1. (001)-oriented monoclinic HfO2 on amorphous SiO2, Hf atom (bonded to 5 O at 1.95 to 2.12 Å; 2.1 Å from the defect's centre; 1.7 Å into the monoclinic HfO2 from the interface) at an O vacancy (charge +2; 0.8 Å into the monoclinic HfO2 from the interface) in a stack: r2SCAN ΔSCF on HSE06 geometries (remark: atoms' shifts narrowly missed their lab check; one small model of the interface; the frozen core made Hf's shifts 21% too large in test molecules; not converged with the cell's size) core-level Hf 4f binding-energy shift (relative to the mean line inside the monoclinic HfO2 without the defect) 1.13 eV